| Crystal | Space group | Functional | Surface energy [J/m²] |
|---|---|---|---|
| YI2(101) surface | I4/mmm | r2SCAN+rVV10 | 0.28 |